DFT results

We ran r2SCAN+rVV10 on triclinic C₆H₁₃NO₂ (space group P1) and found that its Bader partial charge averaged over C sites is 0.35 e, its Bader partial charge averaged over H sites is 0.13 e, its Bader partial charge averaged over O sites is -1.28 e and its Bader partial charge averaged over N sites is -1.18 e.